formula  case  functional  remark  result
the reaction BHN(C(CH3)(NCH3))(CH3)* → Me-amd* + BH* on Ru(10-15)  Me-amd: N,N'-dimethylacetamidinate  harmonic transition-state theory on r2SCAN+rVV10//rev-vdW-DF2  the same calculation in rev-vdW-DF2 missed its lab check on barriers; a bond is so stretched that an adsorbate may be little more than its pieces; the barrier may be far too high, as the path may not begin at the reactant's lowest pose  log10 of the forward rate constant in s⁻¹ (200 °C) 5.5; log10 of the forward rate constant in s⁻¹ (300 °C) 6.8; log10 of the forward rate constant in s⁻¹ (400 °C) 7.7
PFO(a) → PF(a) + O(a) on the Mo(110) facet  -  harmonic transition-state theory on r2SCAN+rVV10//rev-vdW-DF2  the same calculation in rev-vdW-DF2 missed its lab check on barriers  log10 of the forward rate constant in s⁻¹ (200 °C) 8.1; log10 of the forward rate constant in s⁻¹ (300 °C) 9.0; log10 of the forward rate constant in s⁻¹ (400 °C) 9.6; log10 of the backward rate constant in s⁻¹ (300 °C, per site at unit coverages) -4.9